{"formula": "tetragonal Y3Sb2Te3", "sg": "I4/mmm", "xc": "r2SCAN+rVV10", "formation energy per atom [eV/atom]": -1.41}
{"formula": "LiCu2ZnTe4", "sg": "I-42m", "xc": "r2SCAN+rVV10", "formation energy per atom [eV/atom]": -0.24}
{"formula": "orthorhombic Zn3BaO4", "sg": "Cmc21", "xc": "DFT (r2SCAN)", "formation energy per atom [eV/atom]": -1.92}
{"formula": "hexagonal Rb3Ta3O12B2", "sg": "P-62m", "xc": "DFT (r2SCAN)", "formation energy per atom [eV/atom]": -2.85}
{"formula": "hexagonal MoO2F", "sg": "P63/m", "xc": "r2SCAN+U", "formation energy per atom [eV/atom]": -2.18}
{"formula": "orthorhombic GaBa2CsTe4", "sg": "Pnma", "xc": "r2SCAN+rVV10", "formation energy per atom [eV/atom]": -1.43}
{"formula": "monoclinic PtRh5Hf2B", "sg": "Cm", "xc": "DFT (r2SCAN)", "formation energy per atom [eV/atom]": -0.81}
{"formula": "orthorhombic Sn4AlCsGe", "sg": "Fdd2", "xc": "DFT (r2SCAN)", "formation energy per atom [eV/atom]": -0.09}